Simulation summary

Q: What does r2SCAN+rVV10 give for nickel-doped HfO2, monoclinic P21/c polymorph, 3.12% cation-site substitution, 1.56% of O sites vacant as compensation (stress-free, one quasi-random Hf31NiO63 cell)?
A: The effective coordination number (ECN) of Ni is 5.2, the mean bond distance of Ni to its bonded neighbours is 2.082 Å, the effective coordination number (ECN) of Hf is 6.7, the mean bond distance of Hf to its bonded neighbours is 2.122 Å, the effective coordination number (ECN) of O is 3.4 and the mean bond distance of O to its bonded neighbours is 2.122 Å.

Q: What does r2SCAN+rVV10 give for P42/nmc tetragonal HfO2, Ni on 9.38% of cation sites, compensating O vacancies on 4.69% of O sites (stress-free, one quasi-random Hf29Ni3O61 cell) (remark: the tetragonal cell is distorted, and is tetragonal only on average)?
A: The effective coordination number (ECN) of Ni is 5.0, the mean bond distance of Ni to its bonded neighbours is 2.070 Å, the effective coordination number (ECN) of Hf is 6.8, the mean bond distance of Hf to its bonded neighbours is 2.134 Å, the effective coordination number (ECN) of O is 3.5 and the mean bond distance of O to its bonded neighbours is 2.132 Å.